First-principles data

| crystal | space group | system | functional | remark | result |
|---|---|---|---|---|---|
| a-InZnO (In:Zn = 1:2) | - | O atom (neighbours Zn at 1.95 Å (which has 4 O), Zn at 1.95 Å (3 O), Zn at 2.07 Å (4 O), In at 2.09 Å (5 O); 2.42 Å from the defect) at interstitial H (charge 0; as H on metal; nearest metals Zn at 1.7 Å, Zn at 1.8 Å, In at 2.8 Å, Zn at 2.9 Å and Zn at 3.3 Å) | LAK on r2SCAN geometries | a learned potential made the glass; the structure isn't a minimum in HSE06; this form is never the stable one in HSE06 | isotropic ¹⁷O hyperfine coupling -23.6 MHz; principal ¹⁷O hyperfine value (smallest in size) -7.3 MHz; principal ¹⁷O hyperfine value (middle in size) -7.8 MHz; principal ¹⁷O hyperfine value (largest in size) -55.6 MHz |
| AlOs | Pm-3m | off-center substitutional C at the Al site | r2SCAN + defect scattering theory | not checked against measurements; may not be converged with the cell's size; spin-orbit coupling would change it | residual resistivity in the dilute limit 5.14 μΩ cm per at.% |
| bare monoclinic HfO2(-111) | - | reaction HfCp(NMe2)3 → Hf(C5H5)(NMe2)2* + NMe2* (dissociative adsorption), 1.31 nm² cell | rev-vdW-DF2//r2SCAN+rVV10 | r2SCAN+rVV10 missed its lab check on barriers; a higher saddle may lie on the way; the saddle covers only a later part of the step; the saddle may be that of another motion | transition-state energy (relative to the separated reactants) -1.46 eV; reverse barrier 0.81 eV |
| gas-phase dissociative ionization e⁻ + Mo(NtBu)(OH) → Mo(OH)⁺ + NtBu + 2 e⁻ | - | - | PBE0-D3(BJ)//ωB97X-D3(BJ) | not checked against measurements | thermochemical threshold energy at 0 K 12.28 eV |
| hydroxylated monoclinic ZrO2(-111), with 4.5 bridging OH per nm² | - | O atom (in HO2; bonded to O, and to 2 Zr of the surface; accepting an H bond from O) of reacted H2O2 (split into HO2 (on Zr) and H (on O)), coverage 0.75 per nm² | PBEsol ΔSCF on r2SCAN+rVV10 geometries | its lab check passed, but had no case like this; other products may be lower; less sure, as electrons probably drifted into a level that the hole pulls down | core-level O 1s binding energy (from the vacuum level of the adsorbate-free surface, calibrated to one measured line) 536.99 eV; core-level O 1s binding-energy shift (relative to the substrate's own line) 2.16 eV |
| amorphous 1:3:6 indium-gallium-zinc oxide | - | Ga atom (bonded to 4 O; 3.37 Å from the defect) at an O vacancy holding one H (charge +1; as H on metal; the missing O was bonded to 1 In, 1 Ga and 1 Zn; nearest metals Ga at 2.0 Å, Zn at 2.3 Å, In at 2.7 Å, Zn at 3.3 Å and Zn at 3.5 Å) | LAK on r2SCAN geometries | such values missed their lab check; a learned potential made the glass; includes a lasting rearrangement of the glass | quadrupole coupling C_Q of ⁷¹Ga 10.7 MHz |
| Ga substituting for one Ru atom 3.9 Å beneath the stepped Ru(10-15) surface | - | - | BEEF-vdW on rescaled rev-vdW-DF2 geometries | the same calculation in rev-vdW-DF2 missed its lab check on pure metals | substitution energy (Ga taken from gaseous GaH3 minus 3/2 H2, Ru returned to solid Ru) -1.50 eV |
| B4 ZnO | - | nitrogen at an interstitial site (N_i), charge +2, spin 1/2, about Cs symmetry, nucleus: O with 1 N at 1.33 Å and 3 Zn at 2.15 to 2.20 Å, 1.33 Å from the atom with the most spin | DD-PBE0 on HSE06 geometries | this charge is never the stable one | isotropic ¹⁷O hyperfine coupling a -18.8 MHz; axial ¹⁷O hyperfine coupling b (A∥ = a + 2b) -30.7 MHz; quadrupole coupling eQVzz/h of ¹⁷O -11.3 MHz; net spin on the atom (in its Voronoi cell) 0.158 electrons |
| polar orthorhombic (Pca21) ZrO2 with Ba on 3.12% of the cation sites and compensating vacancies on 1.56% of the O sites | - | (001)-oriented film at 0% biaxial strain, single Zr31BaO63 special quasirandom structure, lowest unconstrained polarization-switching path found for 32 formula units | r²SCAN | not checked against measurements | switching barrier 35.4 meV per formula unit |
| GaN | P63mc | sodium on the gallium sublattice at a threading mixed dislocation with b = 1/3⟨11-23⟩, b = 1/3⟨11-23⟩, line direction [0001], slip plane (1-100), lowest-energy core found, one defect every 10.4 Å along the line | r²SCAN | not checked against measurements | transition level above the bulk valence band (+1/0, at the core) 0.81 eV; transition level above the bulk valence band (0/-1, at the core) 1.28 eV; transition level above the bulk valence band (-1/-2, at the core) 1.43 eV; transition level above the bulk valence band (+1/0, in the bulk) 0.12 eV; transition level above the bulk valence band (0/-1, in the bulk) 0.51 eV; transition level above the bulk valence band (-1/-2, in the bulk) 0.82 eV |
| interstitial H in amorphous InGaZnO4 of low density (5.24 g/cm³) | - | 168-atom sample no. 8 | HSE06 (relaxed in HSE06) | a learned potential made the glass; not checked against measurements; the RPA puts such levels lower in energy | transition level below conduction band (+1/-1, between each charge's most stable site, counting only the hydride at -1) -0.79 eV; transition level below conduction band (+1/-1, between each charge's most stable site) -0.58 eV |
| Si22C22O33H66 supercell representing low-k OSG (SiCOH) with one terminal methyl per Si | - | one Ar atom, at the bottleneck of one simulation cell, centered 1.66 Å from the nearest atom of the unperturbed glass, shortest guest–host contact Ar···H 2.53 Å | transition-state theory on r2SCAN+rVV10 | not checked against measurements; the glass is a bond-switching model; the gas only turns or shifts at the saddle; one of the path's saddles is unconfirmed, so the barrier may be too low; uncertain by an order of magnitude or more; a real film may be far more permeable | log10 of the permeability in mol/(m s Pa) (that cell's, dilute gas, 25 °C) -18.2; log10 of the permeability in mol/(m s Pa) (that cell's, dilute gas, 200 °C) -16.6; log10 of the permeability in mol/(m s Pa) (that cell's, dilute gas, 400 °C) -15.7 |
| AlN, layered hexagonal, buckling suppressed by constraint, Zr dopant on 12.5% and compensating V_cation on 4.17% of cation sites | - | σ = 0, single SQS configuration, Al40Zr6N48 | r2SCAN+rVV10 | - | effective coordination number of Al 4.5; mean bond length of Al 1.949 Å; effective coordination number of Zr 4.7; mean bond length of Zr 2.089 Å; effective coordination number of N 4.3; mean bond length of N 1.964 Å |
| AlF/RhAl(110) with mixed Al/Rh termination | - | - | rev-vdW-DF2 | - | shortest bond from adsorbate Al to surface Rh 2.43 Å; shortest bond from adsorbate Al to surface Al 2.89 Å; Al-F bond length within the adsorbate 1.66 Å |
| Rh | Fm-3m | Rh-site W at the energy barrier top for 1/6[11-2] shear on (111) | r²SCAN | not checked against measurements | segregation energy (on the site nearest the fault plane, negative if bound) 0.077 eV; segregation energy (on the lowest site near the fault, negative if bound) -0.139 eV; change in the fault energy per 1% of sites (estimated for a dilute random solution) -2.9 mJ/m² |
| Lu adatom on Al-terminated L12 Al3Lu(110) | - | most stable termination, unreconstructed | r²SCAN | not checked against measurements; its lowest form is Lu on Al's site plus Al adatom; uses lower magnetic states in which it wasn't relaxed; this ideal face wouldn't be stable in equilibrium | effective formation energy (against the bulk, stoichiometric crystal at 300 °C) 0.83 eV |
| gaseous Ni(CO) | - | name: carbonylnickel | ωB97M-V without VV10//ωB97X-D3(BJ) | - | dipole moment 3.12 D |
| regular Si-O bond near the interface of SiO2 on the polar faces of 4H-SiC | - | 0.1 Å into the amorphous SiO2 from interface 1, the Si face, (0001), of 4H-SiC against SiO2, total charge 0, reaction: Si-O + H2O → Si-OH + H-O | r2SCAN+rVV10 | one path at one site in one model; the bonds that change differ from those named; more than one step, with one saddle converged; not checked against measurements | energy of the transition state relative to the neutral site alone and H2O in the gas 2.01 eV |
| gas-phase dissociative electron attachment e⁻ + InBr3(OMe2) → InBr2(OMe2) + Br⁻ | - | - | r2SCAN-D4//ωB97X-D3(BJ) | not checked against measurements | thermochemical threshold energy at 0 K 0.05 eV |
| aqueous conversion of [MoF6(H2O)] (capped trigonal prismatic, singlet) to [MoF6] (octahedral, singlet) | - | stoichiometry completed with H₂O(l) | LC-ωPBE-D3(BJ)/SMD//B3LYP-D4 with no outer waters | not checked against measurements | standard Gibbs energy change at 25 °C -12.1 kJ/mol |
| lone Zr atom on free-standing graphene with a 4-vacancy cluster comprising one C site and its three adjacent sites | - | - | r2SCAN+rVV10 | this method missed its lab check | binding energy (at its deepest site, against the free atom, positive if bound) 6.97 eV; energy relative to the free atom (at the transition state for passing through) -6.78 eV; energy relative to bulk Zr (at its deepest site) -1.01 eV; energy relative to bulk Zr (at the transition state for passing through) -0.82 eV; energy relative to an adatom on the pristine sheet (at its deepest site) -5.11 eV; energy relative to an adatom on the pristine sheet (at the transition state for passing through) -4.91 eV |
| a-InGaO (In:Ga = 2:1) | - | O atom (bonded to 3 In and 1 Ga; 2.79 Å from the defect) at interstitial H (charge -1; as a hydroxyl; nearest metals Ga at 2.4 Å, In at 2.6 Å, In at 2.6 Å, Ga at 2.8 Å and In at 2.9 Å) | r²SCAN | not checked against measurements; a learned potential made the glass; metals trap two of the electrons, and in HSE06 such forms are almost never as stable as charge +1; without the cell's charged background, about 0.2 eV higher per unit of positive charge; with the core hole its sign may differ | initial-state O 1s binding-energy shift (relative to its element's mean in the defect-free film) 0.63 eV; initial-state O 1s binding-energy shift (relative to the same atom without the defect) 0.08 eV |
| thermal ALD of TiSi2 on Si-terminated C49-TiSi2(021) (axes a < c < b) from TiI4, then Si3H8 | - | doses: 10 Pa for 2 s then 100 Pa for 10 s, with 5 s purges | a mean-field microkinetic model on optB88-vdW//rev-vdW-DF2 (worse than guessing on published processes) | this model missed its lab check; some by-products' volatility is assumed | lowest temperature of the ALD window (scanned from 50 to 400 °C) 250 °C; highest temperature of the ALD window (scanned from 50 to 400 °C) 400 °C |
| 4H-SiC:Sb (P63mc, [Sb] = 1.3×10²¹ cm⁻³, 2.78% of C sites) | - | neutral dopant in a periodic supercell, hexagonal site with 4 Si neighbors, undoped r2SCAN lattice parameters, 3m site symmetry, without SOC | LAK on r2SCAN geometries | not checked against measurements; another form is close in energy, and other methods may prefer it; the valence band edge is ill-defined | theoretical mean energy of the Sb p level in the gap (above the valence band edge) 0.13 eV; theoretical bottom of the Sb p level in the gap (above the valence band edge) -0.64 eV; theoretical top of the Sb p level in the gap (above the valence band edge) 0.69 eV; filling of the Sb p level in the gap 100 %; share on Sb of the Sb p level in the gap 32 % |